crystal	space group	system	functional	result
ZrHfO	#14	(10-1)-oriented surface	r2SCAN	surface energy 2.04 J/m²
ZnTi2O	#194	-	r²SCAN+rVV10	net moment 0.00 μB per atom
RbCsCl	#160	-	vdW-DF3-opt2	volume 55.3 Å³ per atom
NiAs-type NiS	-	start: r²SCAN	spin-polarised G0W0@r²SCAN (with r²SCAN+U's spin-orbit coupling added)	band gap by G0W0 from r2SCAN with spin-orbit coupling 1.19 eV; splitting of the conduction edge between the spins by G0W0 from r2SCAN with spin-orbit coupling 0.00 eV; margin from the conduction edge up to the lowest empty d level by G0W0 from r2SCAN with spin-orbit coupling 0.00 eV